Calculated properties

Formula & Space group & Method & Result \\
\hline
FeMnRu4Sn2 & P4/mmm, tetragonal & r2SCAN meta-GGA & D_calc 10.50 g/cm3; E_compound − E_competing phases 14 meV/atom; cohesive energy of the solid 5.10 eV/atom; N(EF) 0.45 per eV per atom \\
Fe9(OH)27·5H2O & P1, triclinic & r2SCAN+U & D_calc 2.76 g/cm3; E_compound − E_competing phases 47 meV/atom \\
LiMgN8Sc5V2 & P3m1, trigonal & r2SCAN meta-GGA & D_calc 4.37 g/cm3; E_compound − E_competing phases 95 meV/atom; cohesive energy of the solid 5.84 eV/atom \\
Zr2CuSi & P21/m & r2SCAN meta-GGA & D_calc 6.38 g/cm3; E_compound − E_competing phases 83 meV/atom; cohesive energy of the solid 5.56 eV/atom; N(EF) 0.73 per eV per atom \\
AsFe5N4 & I-4m2, tetragonal & r2SCAN+rVV10 & D_calc 5.60 g/cm3; E_compound − E_competing phases 78 meV/atom; cohesive energy of the solid 4.79 eV/atom; N(EF) 0.24 per eV per atom \\
CoGe2Ni2 & P21/m, monoclinic & r2SCAN meta-GGA & D_calc 8.51 g/cm3; E_compound − E_competing phases 18 meV/atom; cohesive energy of the solid 4.55 eV/atom; N(EF) 0.52 per eV per atom \\
Fe3La3V4 & P-3m1, trigonal & r2SCAN meta-GGA & D_calc 6.07 g/cm3; E_compound − E_competing phases 134 meV/atom; cohesive energy of the solid 4.39 eV/atom; N(EF) 0.82 per eV per atom \\
MgPbRb6S12Sc4 & P-1, triclinic & HSE06 hybrid DFT & D_calc 3.66 g/cm3; E_compound − E_competing phases 54 meV/atom \\
NbSi2Zr & Amm2, orthorhombic & r2SCAN meta-GGA & D_calc 6.08 g/cm3; E_compound − E_competing phases 92 meV/atom; cohesive energy of the solid 6.14 eV/atom; N(EF) 0.50 per eV per atom \\
CaCu2O2 & I41/amd, tetragonal & r2SCAN+U+rVV10 & D_calc 5.19 g/cm3 \\
Ga2Hf2N & P3, trigonal & r2SCAN meta-GGA & D_calc 11.25 g/cm3; E_compound − E_competing phases 113 meV/atom; cohesive energy of the solid 5.59 eV/atom; N(EF) 0.39 per eV per atom \\
rubidium auride oxide & Pnma, orthorhombic & r2SCAN meta-GGA & D_calc 4.82 g/cm3; E_compound − E_competing phases -5 meV/atom; cohesive energy of the solid 2.47 eV/atom \\
AlAuSi2 & Imm2, orthorhombic & r2SCAN meta-GGA & D_calc 5.84 g/cm3; E_compound − E_competing phases 278 meV/atom; cohesive energy of the solid 4.01 eV/atom; N(EF) 0.17 per eV per atom \\
copper(II) stannate & Ibca, orthorhombic & r2SCAN+rVV10 & D_calc 6.66 g/cm3; E_compound − E_competing phases 86 meV/atom; cohesive energy of the solid 4.64 eV/atom \\
MoO4Ta & P-421m, tetragonal & r2SCAN+U & D_calc 7.86 g/cm3; E_compound − E_competing phases -59 meV/atom \\
Ge5Nb3 & C2/c, monoclinic & r2SCAN meta-GGA & D_calc 7.95 g/cm3; E_compound − E_competing phases 49 meV/atom; cohesive energy of the solid 5.15 eV/atom; N(EF) 0.36 per eV per atom \\